{"compound": "Na₂ScTiO₄", "space_group": "P2/m", "system": "(001)-plane biaxial strain: +2.4%, cell clamped out of plane", "method": "MACE-MPA-0 (machine-learned potential)", "energy relative to the unstrained cell [meV/atom]": 10.77, "mean in-plane stress, positive in tension [GPa]": 5.910}
{"compound": "beta-MoSi₂", "system": "(10-10)-plane biaxial strain: +1.6%, cell clamped out of plane", "method": "r2SCAN", "energy relative to the unstrained cell [meV/atom]": 11.40, "mean in-plane stress, positive in tension [GPa]": 8.431}
{"compound": "AlInB₈P₆Sb₄", "space_group": "Pm", "system": "+1% uniaxial strain parallel to [010]", "method": "r2SCAN", "energy relative to the unstrained cell [meV/atom]": 1.004, "uniaxial stress, positive in tension [GPa]": 2.012}
{"compound": "Pt₇Ge", "space_group": "Fm-3m", "system": "+2% uniaxial strain parallel to [110]", "method": "GFN1-xTB (tight binding)", "energy relative to the unstrained cell [meV/atom]": -1.625, "uniaxial stress, positive in tension [GPa]": -0.919}
{"compound": "KAuPSe₃", "space_group": "C2/m", "system": "-1.2% uniaxial strain parallel to [100]", "method": "MACE-MPA-0 (machine-learned potential)", "energy relative to the unstrained cell [meV/atom]": 0.252, "uniaxial stress, positive in tension [GPa]": -0.240}
{"compound": "Ti₅Te₄", "space_group": "I4/m", "system": "-3% uniaxial strain parallel to [110]", "method": "r2SCAN", "energy relative to the unstrained cell [meV/atom]": 6.474, "uniaxial stress, positive in tension [GPa]": -3.170}
{"compound": "Pb4Sn3S7", "space_group": "Imm2", "system": "-4.5% uniaxial strain along [100]", "method": "r2SCAN", "energy relative to the unstrained cell [meV/atom]": 10.15, "uniaxial stress, positive in tension [GPa]": -2.781}
{"compound": "MnCoGe", "space_group": "P6₃/mmc", "system": "-0.75% uniaxial strain parallel to [11-20]", "method": "MACE-MPA-0 (machine-learned potential)", "energy relative to the unstrained cell [meV/atom]": 0.530, "uniaxial stress, positive in tension [GPa]": -1.795}
{"compound": "GaB3N2P2", "system": "sheet, -2% uniaxial strain in its plane, at right angles to a shortest lattice vector", "method": "r2SCAN", "energy relative to the unstrained cell [meV/atom]": 5.495, "uniaxial stress, positive in tension [N/m]": -4.236}
{"compound": "TiAl2", "space_group": "I41/amd", "system": "+1% biaxial strain in the (001) plane", "method": "PET-OMAD-S (machine-learned potential)", "energy relative to the unstrained cell [meV/atom]": 1.980, "mean in-plane stress, positive in tension [GPa]": 2.018}
{"compound": "HfCl₄", "space_group": "P2/c", "system": "-1% isotropic strain within the (001) plane", "method": "PET-MAD-S 1.6+D3(BJ) (machine-learned potential)", "energy relative to the unstrained cell [meV/atom]": 0.424, "mean in-plane stress, positive in tension [GPa]": -0.265}
{"compound": "Ti₃Nb₃Ge₄", "space_group": "Amm2", "system": "(001)-plane biaxial strain: +2%, cell clamped out of plane", "method": "SevenNet-l3i5 (machine-learned potential)", "energy relative to the unstrained cell [meV/atom]": 12.59, "mean in-plane stress, positive in tension [GPa]": 5.821}
{"compound": "La₂Rh₂PdSn₃", "space_group": "Amm2", "system": "+1% isotropic strain within the (001) plane", "method": "SevenNet-l3i5 (machine-learned potential)", "energy relative to the unstrained cell [meV/atom]": 0.707, "mean in-plane stress, positive in tension [GPa]": 0.467}
{"compound": "hexagonal WC", "space_group": "P-6m2", "system": "-1.5% isotropic strain within the (11-20) plane", "method": "PET-MAD-S 1.6 (machine-learned potential)", "energy relative to the unstrained cell [meV/atom]": 11.70, "mean in-plane stress, positive in tension [GPa]": -12.01}
{"compound": "Sr2GeO4", "space_group": "Fddd", "system": "-0.8% uniaxial strain along [100]", "method": "r2SCAN", "energy relative to the unstrained cell [meV/atom]": 0.463, "uniaxial stress, positive in tension [GPa]": -0.991}
{"compound": "HfPdSi", "space_group": "Pnma", "system": "+1.5% biaxial strain in the (001) plane", "method": "r2SCAN", "energy relative to the unstrained cell [meV/atom]": 7.125, "mean in-plane stress, positive in tension [GPa]": 4.677}
{"compound": "In₂BSbAs₂", "space_group": "Imm2", "system": "+1% uniaxial strain parallel to [100]", "method": "PET-MAD-S 1.6 (machine-learned potential)", "energy relative to the unstrained cell [meV/atom]": 0.261, "uniaxial stress, positive in tension [GPa]": 0.431}
{"compound": "Hg₂Cd₄S₃Se₃", "space_group": "P3m1", "system": "(0001)-plane biaxial strain: +1.6%, cell clamped out of plane", "method": "r2SCAN", "energy relative to the unstrained cell [meV/atom]": 4.757, "mean in-plane stress, positive in tension [GPa]": 1.877}
{"compound": "CaLa₂RhO₆", "space_group": "R-3", "system": "-2.25% isotropic strain within the (0001) plane", "method": "PET-OMat-S (machine-learned potential)", "energy relative to the unstrained cell [meV/atom]": 10.64, "mean in-plane stress, positive in tension [GPa]": -5.462}
{"compound": "YAlO3", "space_group": "Pnma", "system": "+3% biaxial strain in the (100) plane", "method": "PET-OMat-S (machine-learned potential)", "energy relative to the unstrained cell [meV/atom]": 20.40, "mean in-plane stress, positive in tension [GPa]": 10.07}
{"compound": "In₂PAs", "space_group": "Pm", "system": "(100)-plane biaxial strain: +1.5%, cell clamped out of plane", "method": "PBEsol", "energy relative to the unstrained cell [meV/atom]": 4.663, "mean in-plane stress, positive in tension [GPa]": 1.855}
{"compound": "CrV₃P₄", "space_group": "Pm", "system": "+1% isotropic strain within the (001) plane", "method": "PET-MAD-S 1.6 (machine-learned potential)", "energy relative to the unstrained cell [meV/atom]": 2.250, "mean in-plane stress, positive in tension [GPa]": 2.738}
{"compound": "C₆H₄F₈N₂O₆", "space_group": "P-1", "system": "+0.8% isotropic strain within the (100) plane", "method": "rVV10", "energy relative to the unstrained cell [meV/atom]": 0.137, "mean in-plane stress, positive in tension [GPa]": 0.205}
{"compound": "Ba₂ScTaO₆", "space_group": "P4/mmm", "system": "-1.5% uniaxial deformation along [001], cell otherwise fixed", "method": "PET-OMat-S (machine-learned potential)", "energy relative to the unstrained cell [meV/atom]": 2.374, "uniaxial stress, positive in tension [GPa]": -3.633}